Crystal; Functional; Density-of-states mass of the electrons in HSE06 [mₑ]
half-Heusler NbIrGe; HSE06 with spin-orbit coupling where it matters, at 300 K; 0.60